With GGA-PBEsol, we obtain for the orthorhombic BaY2NiO5 (100) surface in Immm (film thickness 5.6 Å) (remark: not the ground state; doubtful: two programs disagree under PBEsol) a largest spin moment on one atom of 1.510 μB.

With HSEsol, we obtain for the tetragonal SrPdAuSn2 (100) surface in P4/nmm (film thickness 7.0 Å) (remark: doubtful: it includes the strain energy of another functional's geometry) a surface energy of 0.89 J/m2.

With HSE, we obtain for triclinic GaAlSbAs in P1 an onset of strong absorption (10 per μm) of 2.271 eV, a reflectance at 589 nm of 36.02 %, a refractive index at 589 nm of 3.978, an extinction coefficient at 589 nm of 0.298, a refractive index at 193 nm of 1.174 and an extinction coefficient at 193 nm of 2.836.

With r²SCAN, we obtain for a neutral zirconium vacancy (VZr) (8-fold site) in tetragonal Zr3PbO8 in I-42m (24-atom supercell) a calculated gap between filled and empty levels of 0.727 eV.

Calculations on CsRbCd2P2 in P-3m1 with r2SCAN+D4+SOC yield a volume of 31.0 Å³/atom.

With LAK, we obtain for orthorhombic Fr9Bi2Sb in Immm a density of states within about 0.4 eV of the Fermi level of 0.636 states/eV per atom.

Calculations on the tetragonal SrNi4P2 (001) surface in P42/mnm (film thickness 5.2 Å) with GGA-PBEsol (remark: doubtful) yield a density of states within about 0.2 eV of the Fermi level of 0.869 states/eV per atom.

With MVS, we obtain for the (0001) surface of CuZnAs in P-3m1 (21.6 Å film) a density of states within about 0.2 eV of the Fermi level of 0.400 states/eV per atom.

With GGA-PBEsol, we obtain for the monoclinic Ga2Al5N7 (100) surface in C2/m (film thickness 9.1 Å) (remark: doubtful: the cells may differ in a second way, such as a distortion that only some of them made, so their differences needn't come from the stated change) a calculated smallest direct gap of 2.197 eV.

Calculations on ScPo in P63/mmc with r2SCAN+D3(BJ) yield a formation energy of -0.84 eV/atom.

Calculations on a neutral nickel antisite on the phosphorus site (NiP) in orthorhombic HfNiP in Pnma (pure-element reservoirs, 24-atom supercell) with GGA-PBEsol yield a formation energy of 1.92 eV.

With v2-sregTM, we obtain for an antimony-on-tellurium substitution (SbTe) (site 3 of 4) in rhombohedral Cd5ZnTe6 in R3 (site fraction 1/12) (remark: doubtful: the moment doesn't fit the electron count, so bands are partly filled on this k-mesh) a net spin moment of the cell of 0.518 μB and a largest spin moment on one atom of 0.086 μB.

With GGA-PBEsol, we obtain for a neutral selenium vacancy (VSe) (site 1 of 5) in a sheet of TiSn4Se10 (pure-element reservoirs, 30-atom supercell) a formation energy of 0.90 eV.

With r2SCAN+D3(BJ), we obtain for the (010) surface of NaC in Immm (8.1 Å film) an electron affinity of 1.88 eV.

Calculations on trigonal Hf3S5Te in P31m with HSE06+D3 yield a calculated band gap of 1.48 eV.

Calculations on the (001) surface of Sr5Ga2 in C2/c (8.1 Å film) with r2SCAN+SOC (remark: doubtful: it includes the strain energy of another functional's geometry) yield a surface energy of 0.57 J/m2.

With GGA-PBEsol, we obtain for the monoclinic Au6Ag2In (100) surface in C2/m (film thickness 8.7 Å) a surface energy of 1.13 J/m2.

Calculations on Pb substituting for Sn (next to 1 Ge and 3 Sn) in Sn5Ge2Si5 in Pm (1 in 10) with PET-OMat-S (machine-learned potential) yield a substitution energy of 0.57 eV.

Calculations on tetragonal ZrCr2Al4 in I4/mmm with GGA-PBEsol yield a volume of 14.7 Å³/atom.

Calculations on the tetragonal CaRuCuSi2 (100) surface in I-4m2 (film thickness 6.0 Å) with r²SCAN yield a surface energy of 1.52 J/m2.

With r2SCAN+SOC, we obtain for MgZn2Te3 in Cmc21 (remark: doubtful: it includes the strain energy of another functional's geometry) a formation energy of -0.70 eV/atom.

Calculations on tetragonal SrNbIr in P4/nmm with GGA-PBEsol yield a density of states within about 0.2 eV of the Fermi level of 0.796 states/eV per atom, a shear modulus (Hill average) of 31.22 GPa, a Young's modulus (Hill average) of 80.93 GPa, an elastic constant C11 of 159.5 GPa, an elastic constant C12 of 73.23 GPa and an elastic constant C13 of 44.76 GPa.

With WC, we obtain for orthorhombic Fe2Ru3CoAl6 in Amm2 a calculated band gap of 0.00 eV.

With HISS, we obtain for an aluminum-on-tin substitution (AlSn) (site 2 of 2) in tetragonal ScRu4Sn3 in I4/mmm (site fraction 1/12) a density of states within about 0.4 eV of the Fermi level of 0.176 states/eV per atom.